Simulation summary

An ordered monolayer of the carboxylic acid C11H5F17O2 (R-COOH → RCOO* + ½ H2, R = 1H,1H,2H,2H-perfluorodecyl) on bare Cu(111) substrate (3.04 molecules per nm², 1 per cell) was studied in rev-vdW-DF2 (remark: this kind of calculation missed its lab check), where its adlayer thickness from the outermost atom of the uncoated surface to that of the adsorbates, disregarding hydrogen equals 13.9 Å.